We ran revPBE on VZrN2 (space group P4/mmm) and found that its density of states within about 0.2 eV of the Fermi level is 0.701 states/eV per atom, its mean Fermi velocity is 3.984 10⁵ m/s, its spin polarisation near the Fermi level is 42.71 % and its largest spin moment on one atom is 1.043 μB.